Calculated properties

Within r²SCAN-L, Au substituting for Ir (next to 9 Ir and 3 Ni) in Ir3Co5Ni2 in P3m1 (11.1% Au) is found to have a density of states within about 0.4 eV of the Fermi level of 1.092 states/eV per atom, a spin polarisation near the Fermi level of -35.27 %, a net spin moment of the cell of 32.6 μB and a largest spin moment on one atom of 1.890 μB.
Co5Pt2Pd in I4/mmm, tetragonal was studied in r²SCAN (remark: doubtful: the cells may be in different spin or electronic states, so their differences needn't come from the stated change), where its lattice constant a equals 5.341 Å and its lattice constant c equals 7.207 Å.